First-principles data

When TaNb2HfO8 (Pmmm) is calculated with TPSS (remark: doubtful: it includes the strain energy of another functional's geometry), the enthalpy of mixing ΔH_mix from the Pmmm end members Nb3HfO8 and Ta3HfO8 is -1.871 meV/atom.